Simulation summary

Si–N bond cleavage by F⁻ in the silicon nitride cluster model SiF3-N(SiH3)2 in aqueous solution, 3 further explicit waters, etchant at 1 mol/L, associative path by r2SCAN-D4/SMD//B3LYP-D4 (remark: this method missed its lab check) => Gibbs free energy of the reactant complex relative to the separated reactants at 25 °C 35.6 kJ/mol, ΔG(INT1, adduct) at 25 °C relative to separated reactants -30.3 kJ/mol, Gibbs free energy of TS2 (Si–O bond formation) relative to the separated reactants at 25 °C -9.5 kJ/mol, Gibbs free energy of the second intermediate (adduct) relative to the separated reactants at 25 °C -19.3 kJ/mol, TS3 Gibbs energy vs. free reactants (3 H transfers, 25 °C) 12.1 kJ/mol, free energy of adduct intermediate IM3 with respect to the isolated reactants at 25 °C -34.2 kJ/mol
acid hydrolysis of the Si–Cl bond in SiH3-Cl by aqueous H3O⁺, 3 further explicit waters, etchant at 1 mol/L, associative path by PBE0-D3(BJ)/SMD//B3LYP-D4 (remark: this method missed its lab check; probably too high, as the hydronium must stay beside the bond) => Gibbs free energy of the reactant complex relative to the separated reactants at 25 °C 32.7 kJ/mol, Gibbs free energy of the intermediate (adduct) relative to the separated reactants at 25 °C 50.5 kJ/mol, relative Gibbs energy of TS2 (Si-Cl cleavage and H transfer, 25 °C, separated reactants = 0) 60.3 kJ/mol, ΔGPC relative to isolated reactants (T = 25 °C) 42.8 kJ/mol
aqueous cleavage of the Si-O bond of Si(OH)-O at a bridgehead of the cage Si(OSiH2O)3SiH (a cluster model of SiO2) by HF with H3O⁺, 3 further explicit waters, etchant at 1 mol/L, its parts already together, associative path by r2SCAN-D4/SMD//B3LYP-D4 (remark: this method missed its lab check) => Gibbs free energy of the reactant complex relative to the separated reactants at 25 °C 32.4 kJ/mol, G(TS1) − G(separated reactants) for Si–F bond formation with H transfer at 25 °C 69.0 kJ/mol, Gibbs free energy of the intermediate (adduct) relative to the separated reactants at 25 °C 52.3 kJ/mol, relative Gibbs energy of TS2 (Si-O cleavage and H transfer, 25 °C, separated reactants = 0) 50.0 kJ/mol, ΔGPC relative to isolated reactants (T = 25 °C) 4.8 kJ/mol
Si-Si bond cleavage in Si(OH)3-SiH3 (a cluster model of silicon) by NH3 in aqueous solution, 3 further explicit waters, etchant at 1 mol/L, associative path by LC-ωPBE-D3(BJ)/SMD//B3LYP-D4 (remark: this method missed its lab check) => Gibbs free energy of the reactant complex relative to the separated reactants at 25 °C 13.3 kJ/mol, free energy of the Si–N bond-forming transition state TS1 relative to the isolated reactants at 25 °C 53.4 kJ/mol, ΔG(INT1, adduct) at 25 °C relative to separated reactants 47.2 kJ/mol, ΔG_TS2 (Si-Si breaking, T = 25 °C, relative to the free reactants) 112.9 kJ/mol, Gibbs free energy of the second intermediate (bond cleaved, new group on the central atom) relative to the separated reactants at 25 °C 92.1 kJ/mol, G_rel of the 3rd TS (H transfer, T = 25 °C, zero at separated reactants) 90.9 kJ/mol
aqueous cleavage of the Si-F bond of Si(OSiH3)(OH)2-F (a cluster model of fluorinated SiO2) by OH⁻, 3 further explicit waters, etchant at 1 mol/L, associative path by DLPNO-CCSD(T)/CBS//B3LYP-D4 plus ωB97M-V/SMD solvation (remark: this method missed its lab check) => Gibbs free energy of the reactant complex relative to the separated reactants at 25 °C -22.6 kJ/mol, free energy of activation from the separated reactants to the first transition state at 25 °C (Si–O bond formation with 2 hydrogen transfers) 33.0 kJ/mol, Gibbs free energy of the intermediate (adduct) relative to the separated reactants at 25 °C -25.0 kJ/mol, Gibbs free energy change ΔG on going from the separated reactants to the second TS (Si–F scission) at 25 °C -12.7 kJ/mol, ΔGPC relative to isolated reactants (T = 25 °C) -34.9 kJ/mol
aqueous cleavage of the Si-B bond of SiH2(OH)-BH3⁻ (a cluster model of boron-doped silicon) by water, 3 further explicit waters, in pure water, direct path with no adduct by ωB97M-V/SMD//B3LYP-D4 (remark: this method missed its lab check) => Gibbs free energy of the reactant complex relative to the separated reactants at 25 °C 15.8 kJ/mol, Gibbs free energy change from the isolated reactants to the first transition state, which involves hydrogen transfer, at 25 °C 146.5 kJ/mol, free energy ΔG_int at 25 °C of the reaction intermediate prior to bond scission relative to the free reactants 43.5 kJ/mol, Gibbs energy of the second transition state relative to the separated reactants (Si-O forms and Si-B breaks, 25 °C) 54.2 kJ/mol, ΔGPC relative to isolated reactants (T = 25 °C) -81.1 kJ/mol
rupture of the Si–N linkage of Si(NH2)(OH)2–NHSiH3 (a molecular model of silicon nitride) by HF and H3O⁺ acting together in water, 3 further explicit waters, etchant at 1 mol/L, its parts already together, associative path by r2SCAN-D4/SMD//B3LYP-D4 (remark: this method missed its lab check) => Gibbs free energy of the reactant complex relative to the separated reactants at 25 °C -24.2 kJ/mol, free energy of the Si–F bond-forming transition state TS1 relative to the isolated reactants at 25 °C -10.5 kJ/mol, ΔG(INT1, adduct) at 25 °C relative to separated reactants -58.2 kJ/mol, relative Gibbs energy of TS2 (hydrogen transfer, 25 °C, separated reactants as zero) -54.1 kJ/mol, Gibbs free energy of the second intermediate (adduct) relative to the separated reactants at 25 °C -73.8 kJ/mol, ΔGPC relative to isolated reactants (T = 25 °C) -112.8 kJ/mol
Si-O bond breaking by H2F3⁻(aq) in SiO2 modeled as a Si(OSiH3)2F-OSiH3 cluster, 3 further explicit waters, etchant at 1 mol/L, associative path by r2SCAN-D4/SMD//B3LYP-D4 (remark: this method missed its lab check) => Gibbs free energy of the reactant complex relative to the separated reactants at 25 °C 24.8 kJ/mol, G(TS1) − G(separated reactants) for Si–F bond formation with H transfer at 25 °C 38.8 kJ/mol, Gibbs free energy of the intermediate (adduct) relative to the separated reactants at 25 °C 7.2 kJ/mol, ΔG_TS2 (Si-O breaking + 2 H transfers, T = 25 °C, relative to the free reactants) 44.8 kJ/mol, ΔGPC relative to isolated reactants (T = 25 °C) -2.2 kJ/mol
HF-induced Si-Br cleavage in SiH2(SiH3)-Br (halogen-etched Si cluster model, aqueous), 3 further explicit waters, etchant at 1 mol/L, associative path by LC-ωPBE-D3(BJ)/SMD//B3LYP-D4 (remark: this method missed its lab check) => Gibbs free energy of the reactant complex relative to the separated reactants at 25 °C 31.9 kJ/mol, Gibbs free energy of the intermediate (adduct) relative to the separated reactants at 25 °C 4.1 kJ/mol, ΔGPC relative to isolated reactants (T = 25 °C) -14.7 kJ/mol
F⁻-mediated splitting of Ge(OH)F2-OGe(OH)3 (GeO2 model cluster) at its Ge–O bond under aqueous conditions, 3 further explicit waters, etchant at 1 mol/L, associative path by r2SCAN-D4/SMD//B3LYP-D4 (remark: this method missed its lab check) => Gibbs free energy of the reactant complex relative to the separated reactants at 25 °C -10.6 kJ/mol, ΔG(INT1, adduct) at 25 °C relative to separated reactants -48.9 kJ/mol, Gibbs free energy of TS2 (Ge–O bond formation) relative to the separated reactants at 25 °C -37.4 kJ/mol, Gibbs free energy of the second intermediate (adduct) relative to the separated reactants at 25 °C -52.4 kJ/mol, TS3 Gibbs energy vs. free reactants (3 H transfers, 25 °C) -36.7 kJ/mol, free energy of adduct intermediate IM3 with respect to the isolated reactants at 25 °C -42.8 kJ/mol
breaking of the B-F bond on acid hydrolysis of the [BF3-F]⁻ anion by H3O⁺ in water, 3 further explicit waters, etchant at 1 mol/L, direct path with no adduct by DLPNO-CCSD(T)/CBS//B3LYP-D4 plus ωB97M-V/SMD solvation (remark: this method missed its lab check) => Gibbs free energy of the reactant complex relative to the separated reactants at 25 °C 25.8 kJ/mol, Gibbs energy of activation Δ‡G with respect to the separate reactants (B-O forms as B-F breaks, transfer of 2 H, T = 25 °C) 117.6 kJ/mol, ΔGPC relative to isolated reactants (T = 25 °C) 53.4 kJ/mol
wet-etch step in which aqueous HF breaks the Si-N bond of SiH3-NHSiH3 (a cluster representing high-hydrogen-content nitride or polysilazane), 3 further explicit waters, etchant at 1 mol/L, associative path by ωB97M-V/C-PCM//B3LYP-D4 (remark: this method missed its lab check) => Gibbs free energy of the reactant complex relative to the separated reactants at 25 °C 33.8 kJ/mol, free energy of the Si–F bond-forming transition state TS1 relative to the isolated reactants at 25 °C 65.6 kJ/mol, Gibbs free energy of the intermediate (adduct) relative to the separated reactants at 25 °C -18.2 kJ/mol, Gibbs free energy change ΔG on going from the separated reactants to the second TS (Si–N scission) at 25 °C -3.9 kJ/mol, ΔGPC relative to isolated reactants (T = 25 °C) -14.8 kJ/mol
cleavage of the Si–H bond in Si(SiH3)2(OH)-H (Si cluster model) by aqueous HF2⁻, 3 further explicit waters, etchant at 1 mol/L, associative path by PBE0-D3(BJ)/SMD//B3LYP-D4 (remark: this method missed its lab check) => Gibbs free energy of the reactant complex relative to the separated reactants at 25 °C 16.6 kJ/mol, free energy of the Si–F bond-forming transition state TS1 relative to the isolated reactants at 25 °C 57.9 kJ/mol, Gibbs free energy of the intermediate (adduct) relative to the separated reactants at 25 °C 41.3 kJ/mol, free energy of the Si–H cleavage/H-transfer transition state TS2 at 25 °C relative to the reactants at infinite separation 48.4 kJ/mol, ΔGPC relative to isolated reactants (T = 25 °C) -47.8 kJ/mol
oxidation by aqueous H2O2 of the Si–Si bond in silicon modeled as a Si(OH)F2–SiH3 cluster, 3 further explicit waters, etchant at 1 mol/L, multistep oxidation by ωB97M-V/SMD//B3LYP-D4 (remark: this method missed its lab check) => Gibbs free energy of the reactant complex relative to the separated reactants at 25 °C 20.7 kJ/mol, Gibbs free energy of the intermediate (adduct) relative to the separated reactants at 25 °C 48.0 kJ/mol, Gibbs free energy change from the separate reactants to transition state 2 (Si–O bond formation, Si–Si and O–O bond rupture, H transfer) at 25 °C 75.8 kJ/mol, ΔGPC relative to isolated reactants (T = 25 °C) -522.0 kJ/mol
the aqueous cleavage of the Si-O bond of Si(OH)2-O in the ring Si(OH)2O(SiH2O) (a cluster model of strained SiO2) by OH⁻, 3 further explicit waters, etchant at 1 mol/L, associative path by ωB97M-V/SMD//B3LYP-D4 (remark: this method missed its lab check) => Gibbs free energy of the reactant complex relative to the separated reactants at 25 °C -30.4 kJ/mol, ΔG(INT1, adduct) at 25 °C relative to separated reactants 4.5 kJ/mol, relative Gibbs energy of TS2 (hydrogen transfer, 25 °C, separated reactants as zero) 10.4 kJ/mol, Gibbs free energy of the second intermediate (adduct) relative to the separated reactants at 25 °C 9.7 kJ/mol, free energy of adduct intermediate IM3 with respect to the isolated reactants at 25 °C -55.4 kJ/mol, TS4 Gibbs energy ΔG referenced to the separate reactants at 25 °C (Si–O bond rupture) -52.4 kJ/mol
aqueous reaction of HCl with Ge(OH)3-NHGe(OH)3 (a model cluster for the oxidised surface of germanium nitride) that breaks the Ge–N bond, 3 further explicit waters, etchant at 1 mol/L, its parts already together, associative path by LC-ωPBE-D3(BJ)/SMD//B3LYP-D4 (remark: this method missed its lab check) => Gibbs free energy of the reactant complex relative to the separated reactants at 25 °C -7.9 kJ/mol, free energy of the Ge–Cl bond-forming transition state TS1 relative to the isolated reactants at 25 °C 9.6 kJ/mol, Gibbs free energy of the intermediate (adduct) relative to the separated reactants at 25 °C -16.4 kJ/mol, Gibbs free energy change ΔG on going from the separated reactants to the second TS (Ge–N scission) at 25 °C 14.4 kJ/mol, ΔGPC relative to isolated reactants (T = 25 °C) -10.8 kJ/mol
aqueous cleavage of the Si-O bond of Si(CH3)2-O in the ring Si(CH3)2O(SiH2O)2 (a cluster model of a low-k organosilicate) by OH⁻, 3 further explicit waters, etchant at 1 mol/L, associative path by r2SCAN-D4/SMD//B3LYP-D4 (remark: this method missed its lab check) => Gibbs free energy of the reactant complex relative to the separated reactants at 25 °C 33.3 kJ/mol, free energy of the Si–O bond-forming transition state TS1 relative to the isolated reactants at 25 °C 56.4 kJ/mol, Gibbs free energy of the intermediate (adduct) relative to the separated reactants at 25 °C 42.8 kJ/mol, Gibbs free energy change ΔG on going from the separated reactants to the second TS (Si–O scission) at 25 °C 46.9 kJ/mol, ΔGPC relative to isolated reactants (T = 25 °C) -25.3 kJ/mol
the aqueous cleavage of the Si-O bond of Si(OCH3)2(CH2CH2CH3)-OCH3 by acid hydrolysis with H3O⁺, 3 further explicit waters, etchant at 1 mol/L, associative path by PBE0-D3(BJ)/SMD//B3LYP-D4 (remark: this method missed its lab check; probably too high, as the hydronium must stay beside the bond) => Gibbs free energy of the reactant complex relative to the separated reactants at 25 °C 15.0 kJ/mol, free energy of the Si–O bond-forming transition state TS1 relative to the isolated reactants at 25 °C 90.3 kJ/mol, Gibbs free energy of the intermediate (adduct) relative to the separated reactants at 25 °C 75.5 kJ/mol, relative Gibbs energy of TS2 (Si-O cleavage and H transfer, 25 °C, separated reactants = 0) 78.6 kJ/mol, ΔGPC relative to isolated reactants (T = 25 °C) 18.7 kJ/mol
the aqueous cleavage of the Si-O bond of Si(OH)3-OSi(OH)3 (a cluster model of SiO2) by water (helped by H2SO4), 3 further explicit waters, etchant at 1 mol/L, its parts already together, associative path by LC-ωPBE-D3(BJ)/SMD//B3LYP-D4 (remark: this method missed its lab check) => Gibbs free energy of the reactant complex relative to the separated reactants at 25 °C 8.3 kJ/mol, ΔG(INT1, adduct) at 25 °C relative to separated reactants 56.4 kJ/mol, relative Gibbs energy of TS2 (hydrogen transfer, 25 °C, separated reactants as zero) 73.0 kJ/mol, Gibbs free energy of the second intermediate (adduct) relative to the separated reactants at 25 °C 72.9 kJ/mol, Gibbs free energy of TS3 (Si-O bond cleavage and H transfer) relative to the separated reactants at 25 °C 74.4 kJ/mol, ΔGPC relative to isolated reactants (T = 25 °C) 38.9 kJ/mol
hydrolytic Si–Si cleavage by solvent water at a SiHF-Si edge position of the H-passivated Si10 cage mimicking Si(100), 3 further explicit waters, in pure water, associative path by r2SCAN-D4/SMD//B3LYP-D4 (remark: this method missed its lab check) => Gibbs free energy of the reactant complex relative to the separated reactants at 25 °C 25.8 kJ/mol, free energy of activation from the separated reactants to the first transition state at 25 °C (Si–O bond formation with 2 hydrogen transfers) 57.6 kJ/mol, ΔG(INT1, adduct) at 25 °C relative to separated reactants 51.1 kJ/mol, ΔG_TS2 (Si-Si breaking, T = 25 °C, relative to the free reactants) 71.6 kJ/mol, Gibbs free energy of the second intermediate (bond cleaved, new group on the central atom) relative to the separated reactants at 25 °C 57.9 kJ/mol, TS3 Gibbs energy vs. free reactants (2 H transfers, 25 °C) 52.7 kJ/mol
the aqueous cleavage of the Si-Si bond of Si(OH)3-SiH3 (a cluster model of silicon) by water, 2 further explicit waters, in pure water, associative path by ωB97M-V/C-PCM//B3LYP-D4 (remark: this method missed its lab check) => Gibbs free energy of the reactant complex relative to the separated reactants at 25 °C 11.3 kJ/mol, ΔG(INT1, adduct) at 25 °C relative to separated reactants 102.8 kJ/mol, Gibbs free energy of the second intermediate (adduct) relative to the separated reactants at 25 °C 67.3 kJ/mol, Gibbs energy of the third transition state relative to the separated reactants (Si-Si breaks, 25 °C) 99.9 kJ/mol, ΔGPC relative to isolated reactants (T = 25 °C) -102.0 kJ/mol
rupture of the Si–N linkage of Si(NH2)2(OH)–NHSiH3 (a molecular model of silicon nitride) by HF and H3O⁺ acting together in water, 3 further explicit waters, etchant at 1 mol/L, its parts already together, associative path by LC-ωPBE-D3(BJ)/SMD//B3LYP-D4 (remark: this method missed its lab check) => Gibbs free energy of the reactant complex relative to the separated reactants at 25 °C -25.7 kJ/mol, G(TS1) − G(separated reactants) for Si–F bond formation with H transfer at 25 °C -11.7 kJ/mol, ΔG(INT1, adduct) at 25 °C relative to separated reactants -50.4 kJ/mol, Gibbs free energy of the second intermediate (adduct) relative to the separated reactants at 25 °C -109.4 kJ/mol, ΔG(isolated reactants → TS3) at 25 °C with the Si-O bond forming in TS3 -79.2 kJ/mol, free energy of adduct intermediate IM3 with respect to the isolated reactants at 25 °C -98.9 kJ/mol
OH⁻-induced splitting of the Sn–N bond in the oxidized tin nitride surface model Sn(OH)3-NHSn(OH)3 under aqueous conditions, 3 further explicit waters, etchant at 1 mol/L, hydrolysis by ωB97M-V/SMD//B3LYP-D4 (remark: this method missed its lab check; includes the metal's uptake of water; the metal may hold too few waters; forms with a further bridge, which can be much lower, were left out) => Gibbs free energy of the reactant complex relative to the separated reactants at 25 °C -139.1 kJ/mol, free energy barrier to Sn–N bond breaking measured from the isolated reactants at 25 °C -85.2 kJ/mol, ΔGPC relative to isolated reactants (T = 25 °C) -136.2 kJ/mol
neutral aqueous hydrolysis of In(OH)2(H2O)–PH2 (a cluster mimicking InP) at the In–P bond, 4 further explicit waters, in pure water, hydrolysis by ωB97M-V/C-PCM//B3LYP-D4 (remark: this method missed its lab check; includes the metal's uptake of water; the metal may hold too few waters) => Gibbs free energy of the reactant complex relative to the separated reactants at 25 °C -8.1 kJ/mol, Gibbs energy of the first transition state relative to the separated reactants (3 H transfers, 25 °C) 85.4 kJ/mol, free energy of the intermediate with respect to the isolated reactants at 25 °C (bond unbroken, no new group on the metal center except water) 21.9 kJ/mol, ΔGPC relative to isolated reactants (T = 25 °C) 11.2 kJ/mol